[LAK on r2SCAN geometries] a-InGaZnO (In:Ga:Zn = 2:1:3), Ga atom (neighbours O at 1.80, 1.87 and 1.88 Å; H at 1.61 Å; nearest metal Zn at 2.88 Å; 1.61 Å from the defect) at interstitial H (charge -1; as H on metal; nearest metals Ga at 1.6 Å, In at 2.1 Å, In at 2.9 Å, Zn at 3.4 Å and Ga at 3.7 Å) (remark: such values missed their lab check; a learned potential made the glass; usually not the lowest form at this charge; includes a lasting rearrangement of the glass): C_Q(⁷¹Ga) = -9.7 MHz, EFG asymmetry parameter η = 0.66
[DFT (r2SCAN)] amorphous indium gallium oxide with an atomic In:Ga ratio of 1:1, Ga atom (bonded to 4 O; 2.38 Å from the defect) at interstitial H (charge +1; as a hydroxyl; nearest metals Ga at 2.4 Å, Ga at 2.4 Å, In at 2.8 Å, In at 2.9 Å and Ga at 3.0 Å) (remark: such values missed their lab check; a learned potential made the glass; includes a lasting rearrangement of the glass): C_Q(⁷¹Ga) = 22.1 MHz, EFG asymmetry parameter η = 0.51
[HSE06 on r2SCAN geometries] amorphous gallium zinc oxide with an atomic Ga:Zn ratio of 2:1, Ga atom (bonded to 4 O; 3.54 Å from the defect) at an O vacancy (charge 0; the missing O was bonded to 3 Ga; nearest metals Ga at 1.6 Å, Ga at 1.7 Å, Zn at 3.4 Å, Zn at 3.4 Å and Ga at 3.5 Å) (remark: such values missed their lab check; a learned potential made the glass; includes a lasting rearrangement of the glass): C_Q(⁷¹Ga) = 22.4 MHz
[LAK on r2SCAN geometries] a-InGaZnO (In:Ga:Zn = 3:2:1), Ga atom (bonded to 4 O; 2.57 Å from the defect) at interstitial H (charge +1; as a hydroxyl; nearest metals Ga at 2.4 Å, Ga at 2.6 Å, Ga at 2.6 Å, In at 2.6 Å and In at 2.9 Å) (remark: such values missed their lab check; a learned potential made the glass): C_Q(⁷¹Ga) = -20.4 MHz
[LAK on r2SCAN geometries] a-InGaZnO (In:Ga:Zn = 2:3:1), Ga atom (bonded to 5 O; 3.76 Å from the defect) at an O vacancy holding one H (charge -1; as H on metal; the missing O was bonded to 1 In, 2 Ga and 1 Zn; nearest metals Zn at 1.6 Å, Ga at 2.0 Å, Ga at 2.1 Å, In at 2.5 Å and Ga at 2.9 Å) (remark: such values missed their lab check; a learned potential made the glass; it may ionize in a larger cell; metals trap two of the electrons, and in HSE06 such forms are almost never as stable as charge +1): C_Q(⁷¹Ga) = -23.2 MHz
[HSE06 on r2SCAN geometries] amorphous Ga-Zn oxide (Ga:Zn = 1:2), Ga atom (bonded to 4 O; 3.08 Å from the defect) at an O vacancy holding two H (charge 0; as two H on metals; the missing O was bonded to 1 Ga and 3 Zn; nearest metals Zn at 2.0 Å, Ga at 2.2 Å, Zn at 2.3 Å, Zn at 2.3 Å and Ga at 3.3 Å) (remark: such values missed their lab check; a learned potential made the glass; the sign means little, as η is near 1): C_Q(⁷¹Ga) = -8.9 MHz
[DFT (r2SCAN)] amorphous indium gallium oxide with an atomic In:Ga ratio of 2:1, Ga atom (bonded to 4 O; 2.92 Å from the defect) at an O vacancy holding one H (charge -1; as H on metal; the missing O was bonded to 2 In and 2 Ga; nearest metals In at 1.9 Å, Ga at 1.9 Å, Ga at 2.1 Å, In at 2.6 Å and Ga at 3.5 Å) (remark: such values missed their lab check; a learned potential made the glass; metals trap two of the electrons, and in HSE06 such forms are almost never as stable as charge +1): C_Q(⁷¹Ga) = 21.2 MHz, EFG asymmetry parameter η = 0.40
[LAK on r2SCAN geometries] Ga2O3 in the amorphous phase, Ga atom (bonded to 6 O at 1.92 to 2.15 Å), quenched structure 7, no defects (remark: such values missed their lab check; a learned potential made the glass): C_Q(⁷¹Ga) = 18.8 MHz
[r2SCAN with semicore states] amorphous indium gallium oxide with an atomic In:Ga ratio of 1:5, Ga atom (bonded to 4 O at 1.81 to 1.94 Å), quenched structure 7, no defects (remark: such values missed their lab check; a learned potential made the glass): C_Q(⁷¹Ga) = 17.7 MHz
[LAK on r2SCAN geometries] amorphous In-Ga-Zn oxide (In:Ga:Zn = 1:3:2), Ga atom (neighbours O at 1.81, 1.82 and 1.86 Å; H at 1.67 Å; nearest metal Zn at 2.85 Å; 1.67 Å from the defect) at an O vacancy holding one H (charge +1; as H on metal; the missing O was bonded to 2 Ga and 1 Zn; nearest metals Ga at 1.8 Å, Ga at 1.9 Å, Zn at 2.2 Å, Ga at 2.9 Å and Zn at 3.4 Å) (remark: such values missed their lab check; a learned potential made the glass; the sign means little, as η is near 1): C_Q(⁷¹Ga) = 12.6 MHz, EFG asymmetry parameter η = 0.95
[DFT (r2SCAN)] amorphous indium gallium oxide with an atomic In:Ga ratio of 1:2, Ga atom (bonded to 5 O; to 4 O without the defect; 2.67 Å from the defect) at interstitial H (charge +1; as a hydroxyl; nearest metals Ga at 2.2 Å, Ga at 2.4 Å, Ga at 2.7 Å, Ga at 2.7 Å and Ga at 2.8 Å) (remark: such values missed their lab check; a learned potential made the glass; includes a lasting rearrangement of the glass): C_Q(⁷¹Ga) = 25.2 MHz, EFG asymmetry parameter η = 0.38
[LAK on r2SCAN geometries] amorphous In-Ga-Zn oxide (In:Ga:Zn = 1:4:1), Ga atom (bonded to 4 O at 1.81 to 1.94 Å), defect-free, quenched sample 5 (remark: such values missed their lab check; a learned potential made the glass): C_Q(⁷¹Ga) = 17.5 MHz
[HSE06 on r2SCAN geometries] a-InGaZnO (In:Ga:Zn = 2:1:1), Ga atom (bonded to 5 O; 3.96 Å from the defect) at interstitial H (charge -1; as a hydroxyl; nearest metals In at 2.4 Å, Ga at 2.5 Å, In at 2.8 Å, In at 2.8 Å and In at 3.2 Å) (remark: such values missed their lab check; a learned potential made the glass; it may ionize in a larger cell; metals trap two of the electrons, and in HSE06 such forms are almost never as stable as charge +1; includes a lasting rearrangement of the glass): C_Q(⁷¹Ga) = 16.2 MHz
[LAK on r2SCAN geometries] amorphous gallium zinc oxide with an atomic Ga:Zn ratio of 1:1, Ga atom (with a share of the trapped electrons; neighbours O at 1.83, 1.92 and 1.94 Å; nearest metal Zn at 2.35 Å; 3.32 Å from the defect) at interstitial H (charge -1; as a hydroxyl; nearest metals Zn at 2.5 Å, Ga at 2.6 Å, Ga at 2.6 Å, Zn at 2.7 Å and Zn at 2.9 Å) (remark: such values missed their lab check; a learned potential made the glass; metals trap two of the electrons): C_Q(⁷¹Ga) = -33.5 MHz, EFG asymmetry parameter η = 0.15
[DFT (r2SCAN)] a-InGaZnO (In:Ga:Zn = 1:3:6), Ga atom (bonded to 4 O; 3.77 Å from the defect) at an O vacancy with one H 2.9 Å away (charge -1; as H on metal; the missing O was bonded to 1 Ga and 2 Zn; the metals nearest to the vacant site are Ga at 1.5 Å, Zn at 1.7 Å, Zn at 1.8 Å, Zn at 2.7 Å and Ga at 3.3 Å) (remark: such values missed their lab check; a learned potential made the glass; metals trap two of the electrons, and in HSE06 such forms are almost never as stable as charge +1): C_Q(⁷¹Ga) = -18.2 MHz, EFG asymmetry parameter η = 0.60
[LAK on r2SCAN geometries] amorphous gallium zinc oxide with an atomic Ga:Zn ratio of 5:1, Ga atom (bonded to 4 O at 1.82 to 1.95 Å), quenched structure 3, no defects (remark: such values missed their lab check; a learned potential made the glass): C_Q(⁷¹Ga) = 24.4 MHz